DFT results

* Rb4VSe4 (P42/nmc): r²SCAN+rVV10 mean V spin magnetic moment including the spin polarization it induces 1 Bohr magnetons
* tavorite-type iron fluorosulfate (C2/c): r²SCAN+U mean Fe spin magnetic moment including the spin polarization it induces 5 Bohr magnetons
* monoclinic BNiO5Sb (C2/c): r²SCAN+U mean Ni spin magnetic moment including the spin polarization it induces 2 Bohr magnetons
* monoclinic Ba4La2O12RuSb (C2/m): r²SCAN mean Ru spin magnetic moment including the spin polarization it induces 3 Bohr magnetons
* cubic europium titanate (Pm-3m): r²SCAN+U mean Eu spin magnetic moment including the spin polarization it induces 6.99 Bohr magnetons
* Ba2FeInO6 (Fm-3m): r²SCAN mean Fe spin magnetic moment including the spin polarization it induces 3.08 Bohr magnetons
* Li2EuGeSe4 (I-42m): r²SCAN+U mean Eu spin magnetic moment including the spin polarization it induces 6.99 Bohr magnetons
* monoclinic Al2Cl8Mn (C2/c): r²SCAN+U+rVV10 mean Mn spin magnetic moment including the spin polarization it induces 5 Bohr magnetons
* ZnMn2O4 (I41/amd): r²SCAN mean Mn spin magnetic moment including the spin polarization it induces 3.93 Bohr magnetons
* triclinic F8MoNaSn2 (P-1): r²SCAN+U mean Mo spin magnetic moment including the spin polarization it induces 3 Bohr magnetons
* AuTi2S4 (Fd-3m): r²SCAN mean Ti spin magnetic moment including the spin polarization it induces 0.44 Bohr magnetons
* cubic Ba4MnO12Ta3 (Im-3m): r²SCAN mean Mn spin magnetic moment including the spin polarization it induces 3.99 Bohr magnetons
* cubic FeMgO6Sr2 (Fm-3m): r²SCAN mean Fe spin magnetic moment including the spin polarization it induces 3.99 Bohr magnetons
* orthorhombic AgBr4MnNa (Imma): r²SCAN+U+rVV10 mean Mn spin magnetic moment including the spin polarization it induces 5 Bohr magnetons
* ZnGaVO4 (C2/m): r²SCAN+U (remark: Some of its fitted couplings may be false, so none of these values can be relied on) mean V spin magnetic moment including the spin polarization it induces 2 Bohr magnetons
* triclinic BaCrF8Sr2 (P-1): r²SCAN+U mean Cr spin magnetic moment including the spin polarization it induces 4 Bohr magnetons
* Ca3GdSb3 (Cc): r²SCAN+rVV10 mean Gd spin magnetic moment including the spin polarization it induces 7 Bohr magnetons
* rhombohedral chromium(III) selenide (R-3c): r²SCAN mean Cr spin magnetic moment including the spin polarization it induces 3 Bohr magnetons
* Sr2NiTeO6 (Fm-3m): r²SCAN mean Ni spin magnetic moment including the spin polarization it induces 1.95 Bohr magnetons
* orthorhombic AgMnPaS4 (Imma): r²SCAN mean Mn spin magnetic moment including the spin polarization it induces 5 Bohr magnetons
* monoclinic Br5CaFeK (C2/c): r²SCAN+U+rVV10 mean Fe spin magnetic moment including the spin polarization it induces 4 Bohr magnetons
* trigonal Cs2IrNiO6 (P-3m1): r²SCAN mean Ir spin magnetic moment including the spin polarization it induces 2.95 Bohr magnetons
* cubic Ba4O12Ta3V (Im-3m): r²SCAN mean V spin magnetic moment including the spin polarization it induces 2 Bohr magnetons
* monoclinic CaIrO6Zn2 (C2/c): r²SCAN mean Ir spin magnetic moment including the spin polarization it induces 2.7 Bohr magnetons